Simulation summary

HfReS2Se2, free-standing 2D crystal, using the MoReS2Se2 cell parameters by DFT-LDA → density of states within about 0.2 eV of the Fermi level 0.507 states/eV per atom
Hf3Ru3BiAsP (P-6) by DFT-LDA → density of states within about 0.2 eV of the Fermi level 0.454 states/eV per atom
AgInSSe (P3m1) by PBE+D3(BJ) (remark: doubtful: the k-mesh, or the interpolation on it, may be too coarse) → density of states within about 0.2 eV of the Fermi level 0.251 states/eV per atom
delta-HfN by GGA-PBEsol → density of states within about 0.2 eV of the Fermi level 0.301 states/eV per atom, mean Fermi velocity 11.04 10⁵ m/s, shear modulus (Hill average) 164.9 GPa, Young's modulus (Hill average) 415.0 GPa, elastic constant C11 633.2 GPa, elastic constant C12 112.1 GPa [measured: shear modulus = 174 GPa (rock salt), Young's modulus = 530 GPa (fcc), C11 = 679 GPa (rock salt), C12 = 119 GPa (rock salt)]
B2 WMo (Pm-3m) by TPSS → density of states within about 0.2 eV of the Fermi level 0.519 states/eV per atom, mean Fermi velocity 6.290 10⁵ m/s
GaSnB2 (R-3m), at 7.5 GPa by GGA-PBEsol → density of states within about 0.2 eV of the Fermi level 0.372 states/eV per atom, mean Fermi velocity 11.83 10⁵ m/s
TaSnTe4, sheet by GGA-PBE (remark: doubtful) → density of states within about 0.2 eV of the Fermi level 0.273 states/eV per atom
Zr2NbN3 (I4/mmm), +1.5% uniaxial strain along [001] by vdW-DF2 → density of states within about 0.2 eV of the Fermi level 0.409 states/eV per atom